Computed values

| compound | symmetry | case | theory | E_form [eV per atom] |
|---|---|---|---|---|
| Li2Mo3Se4 | P-1 | - | DFT-r2SCAN | -0.90 |
| TlCuZn14S16 | P-4m2 | - | r2SCANh | -0.92 |
| In7Ga8Al16IrO48 | P1 | - | DFT-r2SCAN | -2.52 |
| NaSrHfTaO6 | P21 | - | DFT-HSE06 | -3.11 |
| BaTeCl | Cmce | - | r2SCAN+rVV10 | -2.22 |
| Th5Si3 | P63/mcm | - | DFT-r2SCAN | -0.56 |
| BaSc3Os2Ge | P4/nmm | - | DFT-r2SCAN | -0.58 |
| BiSbO3 | P21 | - | DFT-r2SCAN | -1.35 |
| BeGeSi29N40 | Pm | - | DFT-r2SCAN | -1.22 |
| Li2La8Si6O25 | P3 | - | DFT-r2SCAN | -3.42 |
| CuNiVO4 | P4122 | - | r2SCAN+U | -1.65 |
| La2Ce4O11 | C2/m | - | DFT-r2SCAN | -3.69 |
| Ti2W2AlC3 | P-6m2 | - | DFT-r2SCAN | -0.56 |
| La3SmSi4O5N6 | P213 | - | DFT-r2SCAN | -2.40 |
| La6Mg20In3 | R-3m | - | DFT-r2SCAN | -0.21 |
| Hf3Si21N32 | P-6 | - | DFT-r2SCAN | -1.29 |
| Zn5BeGa2Al10O24 | C2 | - | DFT-r2SCAN | -2.78 |
| AuCu3-type YIn3 | - | - | DFT-r2SCAN | -0.53 |
| Zn4PoSe3 | I-42m | - | DFT-r2SCAN | -0.69 |
| RhPdAuIn2 | Pmc21 | - | r2SCAN+rVV10 | -0.42 |
| BaAl2Te4 | P2/m | - | r2SCAN+rVV10 | -1.05 |
| Y2C3I | C2/m | spin polarization neglected | r2SCAN+rVV10 | -0.49 |
| LiCu2PS4 | Pmn21 | - | DFT-HSE06 | -0.63 |
| Mo5Ge3 | I4/mcm | - | DFT-r2SCAN | -0.10 |